Calculated properties

| formula | symmetry | functional | remark | energy of mixing from Tl3WO3F3 and In3WO3F3 in the R3 structure [meV/atom] |
|---|---|---|---|---|
| WInTl2O3F3 | R3 | DFT-PBEsol | doubtful: the cell and its end members may not have kept one structure | -0.652 |